Computed values

| Formula | Case | Method | Remark | Result |
|---|---|---|---|---|
| wurtzite zinc oxide | In-N pair (In<sub>Zn</sub>–N<sub>O</sub>), charge 0, atom: Zn with 1 N at 1.93 Å and 3 O at 1.99 to 2.00 Å, 1.9 Å from the defect | DFT-r2SCAN | - | Bader charge of Zn (ground state) 1.21 e; change in the Bader charge of Zn (from the perfect crystal) -0.06 e |
| bare a-InGaZnO<sub>4</sub> surface | surface Zn atom (bonded to 3 O, and to O of the adsorbate; 1.6 Å below the adsorbate-free surface's top heavy atom) beside intact adsorbed CoCp(CO)2, adsorbed at an areal density of 0.86/nm² | r²SCAN on r²SCAN+rVV10 geometries | one small patch, and a learned potential made the glass; a bond of the surface opens | Bader charge of Zn (ground state) 1.34 e; Bader charge of Zn (with the core hole, counting its charge) 1.94 e |